Calculated properties

Q: What does r²SCAN on HSE06 geometries give for the Ta_{Zr}-H_{i} associate in monoclinic zirconium oxide (P21/c, #14) (charge +1, spin 1/2, about C1 symmetry, nucleus: Zr with 7 O at 2.05 to 2.25 Å, 3.4 Å from the atom with the most spin) (remark: not checked against measurements; this charge is never the stable one)?
A: The e²qQ/h (⁹¹Zr) is -25.5 MHz.